According to HISS+SOC, the Na2TlPS4(100) surface (I-42m, tetragonal) (d_slab = 7.0 Å) has a computed smallest direct gap of 3.402 eV.